First-principles data

RhAuAl2 (Amm2) by r2SCAN -> formation energy -0.70 eV/atom